Computed values

crystal, system, theory, remark, result
(001)-oriented monoclinic HfO2 after surface hydroxylation (7.6 × 10¹⁴ OH/cm² in bridging sites), "Si atom (in Cl5Si2; bonded to 3 Cl and Si) of the adsorbed product of the step O-H* + Si2Cl6 → O-Si(SiCl3)Cl2* + HCl (SiCl3 = trichlorosilyl), adsorption density 0.95 nm⁻²", HSE06 ΔSCF on r²SCAN+rVV10 geometries, not checked against measurements; the product may have lower forms, Si 2p3/2 core-level shift with respect to Si bound to 3 Cl and another Si in gaseous Si2Cl6 -2.07 eV
α-cristobalite SiO2 (101) with silanol number αOH = 4.9 nm⁻² (single silanols), "Si atom (in C6H18ClInSbSi2; bonded to 3 C and Sb; one of 2 alike) of the adsorbed product of the step O-InCl2* + Sb(SiMe3)3 → O-InCl(Sb(SiMe3)2)* + SiMe3Cl (earlier: InCl3 monomer binds at O-H and loses Cl as HCl), adsorption density 0.61 nm⁻²", HSE06 ΔSCF on r²SCAN+rVV10 geometries, "not checked against measurements; the product may have lower forms; less sure, as electrons probably drifted into a level that the hole pulls down", core-level Si 2p3/2 binding-energy shift (relative to Si bonded to 3 C and Sb in gaseous Sb(SiMe3)3) 0.31 eV